Calculated properties

At the PBE+U level, HfTiVMoO8 (P2, no. 3) shows a calculated band-gap energy of 0.00 eV.
According to r²SCAN, ordered Ga0.2Al0.8Sb(100) surface (Imm2, no. 44) (4.4 Å film) has a surface energy γ of 0.53 J/m2.
According to PBE+D3(BJ), Sb on the Se site (next to 1 Mo and 2 Re) in ReMoS2Se2 (C2/m, no. 12) (12.5% Sb) has a near-Fermi-level density of states (DOS, window half-width ≈ 0.4 eV) of 0.340 states/eV per atom.
At the PBE level, F substituting for O (2-fold site) in Cs2SrV4O12 (P4/mmm) (8.33% F) shows an a-axis length of 8.050 Å, a c-axis length of 5.730 Å, an average distance from the impurity site to the 2 nearest atoms of 1.958 Å and a change in cell volume per atom of 1.843 %.
At the PBEsol level, Ta4Nb4SiCN4 (C222, no. 21) shows a volumetric mass density of 11.06 g cm⁻³, an average nearest-neighbor distance of 2.138 Å, an a-axis length of 6.306 Å, a b lattice parameter of 8.855 Å, a c-axis length of 6.409 Å and a mean bond length at the C site for 6-fold coordination of 2.140 Å.
According to PBE, a neutral O vacancy defect in corundum-type indium sesquioxide (R-3c, no. 167) (30-atom cell, O-rich) has a ΔEf of 3.62 eV.
According to PBEsol+D3(BJ), AgCuS2(010) surface (P21/c, no. 14) (9.3 Å film) has a vacuum work function of 5.54 eV.
At the PBEsol level, TaWN2 (Pmm2, no. 25) shows a near-Fermi-level density of states (DOS, window half-width ≈ 0.4 eV) of 0.385 states/eV per atom.
According to LDA, ZrSnS4 (Pc, no. 7) has a calculated largest energy gap near the Fermi level of 0.352 eV and a calculated HOMO-LUMO gap of 0.352 eV.
According to HSE06@PBE, Sn2GeSiO8(010) surface (Cmm2, no. 35) (9.6 Å film) has a calculated minimum direct band gap of 2.527 eV.
At the LDA level, As on the S site (site 5 of 5) in Sn3S5Se (P3m1, no. 156) (1 in 20) (remark: doubtful: it includes the strain energy of another functional's geometry) shows a substitutional energy of 2.00 eV.
According to PBE+D3(BJ), B4 magnesium selenide(10-10) surface (7.3 Å film) has an electron affinity of 3.49 eV.
According to revPBE, the (100) surface of TiSi (Cmmm) (10.9 Å film) has a calculated band-gap energy of 0.00 eV. In the lab, bulk TiSi (Pnma) shows a band gap of 0 eV (metallic, no gap).
At the PBEsol level, Zn2PBr (P2, no. 3) shows an average electron effective mass of 0.43 mₑ.
According to MACE-MPA-0 (machine-learned potential), NaSr2O6Cl (Fm-3m, no. 225) has a formation enthalpy of -1.21 eV atom⁻¹.
At the SevenNet-l3i5+D3(BJ) (machine-learned potential) level, a neutral Se vacancy defect in Mo2S2SeTe (P3m1, no. 156) (24-atom cell, from the pure elements) shows a ΔEf of 2.44 eV.